crystal & space group & case & method & remark & result \\
\hline
reaction CuCl* → Cu* + Cl* on Al-terminated θ-CuAl2(001) precovered with 2.7 Al per nm² & - & A = 1.46 nm² & harmonic transition-state theory on optB88-vdW//rev-vdW-DF2 & the same calculation in rev-vdW-DF2 missed its lab check on clean surfaces' barriers; the surface itself rearranges; an adsorbed state may be short-lived; the saddle has no imaginary mode on a rigid slab & log10 k$_{fwd}$ (s⁻¹) at 200 °C 12.1; log10 k$_{fwd}$ (s⁻¹) at 300 °C 12.1; log10 k$_{fwd}$ (s⁻¹) at 400 °C 12.2 \\
amorphous-phase InGaZnO$_{4}$ & - & In atom (bonded to 5 O; to 6 O without the defect; 2.42 Å from the defect) at an O vacancy (charge +2; the missing O was bonded to 1 In, 1 Ga and 2 Zn; nearest metals Zn at 2.2 Å, Zn at 2.4 Å, In at 2.4 Å, Ga at 3.0 Å and In at 3.6 Å) & HSE06 on r2SCAN geometries & such values missed their lab check, which had only other elements; a learned potential made the glass; includes a lasting rearrangement of the glass & ¹¹⁵In nuclear quadrupole coupling constant (C_Q) -241 MHz \\
alpha-Al2O3 & R-3c & interstitial Be, in the lowest form on its migration path & HSE06 & not checked against measurements & relaxation volume ΔV$_{rel}$ of the +2 charge state, Fermi energy at the valence band edge 4.8 Å³; relaxation volume in charge state +2 with the Fermi level at the conduction band minimum 21.2 Å³ \\
second transition state in the aqueous cleavage of the Si-O bond of Si(OH)2-O in the ring Si(OH)2O(Si(OH)2O) (a cluster model of strained SiO2) by F⁻ & - & 3 further explicit waters, etchant at 1 mol/L, associative path; at this point: Si-O breaks & ωB97M-V/SMD//B3LYP-D4 & - & Wiberg bond order (WBO) of the silicon–oxygen bond to the leaving group 0.25; net atomic charge of the silicon centre from intrinsic atomic orbitals 1.94 e; net atomic charge of the leaving O from IAO population analysis -1.10 e \\
MoPt2-type Pt$_{2}$W & - & c > b > a & PBEsol + Boltzmann transport with electron-phonon scattering & the same calculation in r2SCAN missed its lab check & ρ$_{ph}$ along the a axis at 295 K 7.66 μΩ-cm; phonon-limited electrical resistivity along b at 295 K 17.3 μΩ-cm; phonon-limited electrical resistivity along c at 295 K 30.6 μΩ-cm; phonon-limited electrical resistivity at 295 K from the direction-averaged conductivity 13.6 μΩ-cm; carrier mean free path of the electrons at 295 K, as the ρλ product over the electron-phonon resistivity 6.34 nm \\
pair of neutral Hf and Re atoms in vacuum & - & different orbitals for different spins, lowest state found & scalar-relativistic r2SCAN & - & net number of unpaired electrons at 0.6 Å 1; net number of unpaired electrons at 0.7 Å 1; net number of unpaired electrons at 0.8 Å 1; net number of unpaired electrons at 0.9 Å 1; net number of unpaired electrons at 1 Å 1; net number of unpaired electrons at 1.1 Å 1 \\
pair of neutral Ne and Zn atoms in vacuum & - & pair potential normalized to the Coulomb repulsion of the bare nuclei, lowest electronic state obtained & scalar-relativistic r2SCAN & not checked against measurements & screening function φ(0.45 Å) 0.0841; screening function φ(0.5 Å) 0.0683; screening function φ(0.6 Å) 0.0468; screening function φ(0.7 Å) 0.0332; screening function φ(0.8 Å) 0.0238; screening function φ(0.9 Å) 0.0164 \\
4H-SiC & P63mc & Ca on Si's site, 4H polytype, quasi-cubic (k) Si site, charge +1, 3 unpaired electrons, no free-carrier scattering, 1e20 defects/cm³, averaged over directions & r2SCAN + T-matrix and Boltzmann transport & this method missed its lab check on dopants that give free carriers; the defect's scattering is probably a little low; leaves out scattering by the defect's spin or reorientation & phonon thermal conductivity at 300 K with defect-induced force-constant changes but no mass difference 160 W/mK \\
carbon-doped oxide (SiCOH) with two CH3 for every three Si (amorphous Si$_{27}$C$_{18}$O$_{45}$H$_{54}$ model) & - & reaction Si-CH3 + H2O → Si-OH + CH4 of one molecule with one Si-CH3 bond, single typical site: bond length 1.84 Å, Si under attack with 3 O and 1 C neighbors, departing C with 3 H and 1 Si neighbors and angles to the bond of 109°, 110° and 113° & r2SCAN on r2SCAN+rVV10 geometries & barely checked against measurements; the glass is a bond-switching model; probably about 0.2 eV too low, to judge by coupled cluster on molecules & E$_{TS}$ (vs. free gas + empty glass) 1.88 eV; barrier height from the molecule's lowest-energy configuration adjacent to the bond 2.12 eV \\
amorphous SiBCN with 8% H (modelled as Si28B24N54C8H10) & - & reaction B-N + H2O → B-OH + H-N of one molecule with one B-N bond, at one 1.45 Å bond picked for a low transition state, with the attacked B bonded to 3 N, and the leaving N to 1 H and 2 B at angles of 104° and 118° to the bond & transition-state theory on r2SCAN+rVV10 & not checked against measurements; the glass is a bond-switching model; other bonds change too; this glass's gap and easiest reactions may be those of defects; may be several orders of magnitude too high; includes the molecule's move from another atom, where it may react more easily; the attacked bond doesn't fully break; no tunnelling or back reaction & intrinsic rate constant at 25 °C with the molecule in place at the bond (log10 of the value in s⁻¹) 1.6 \\
wurtzite-phase Al$_{0.75}$Sc$_{0.25}$N(0001) layer between two nickel (111) contacts held at the same potential & - & 8-cation-layer monodomain film, minority cations ordered in zigzag chains, sharp interfaces, fcc Ni electrodes strained to the film lattice, layer index increasing in the direction of the polarization & r2SCAN+rVV10 & not checked against measurements & mean QTAIM charge of the cations in cation plane 1 2.24 e; mean QTAIM charge of the cations in cation plane 2 2.26 e; mean QTAIM charge of the cations in cation plane 3 2.26 e; mean QTAIM charge of the cations in cation plane 4 2.26 e; mean QTAIM charge of the cations in cation plane 5 2.26 e; mean QTAIM charge of the cations in cation plane 6 2.26 e \\
H$_{2}$O$_{2}$ adsorbed on the clean m-HfO$_{2}$($\bar{1}$11) surface & - & coverage 0.76 per nm², reacted: split into O2H (on Hf) and H (on O), 1 O-H bond opened & RPBE-D3//r2SCAN+rVV10 & other products may be lower & energy change on reactive adsorption of the gas-phase molecule (negative if exothermic) -1.59 eV \\